DFT results

With PBE0-D3(BJ), we obtain for the gas-phase reaction Co(hfac)3 → Co(hfac)2 + hfac (hfac: hexafluoroacetylacetonato) a Co-O bond distance to the departing ligand in the reactant complex of 1.871 angstrom, a total Wiberg-Mayer bond order to the dissociating ligand of 0.80, a q_Bader(leaving ligand) in the reactant of -0.53 e and an electronic dissociation energy to frozen fragments of 313 kJ/mol.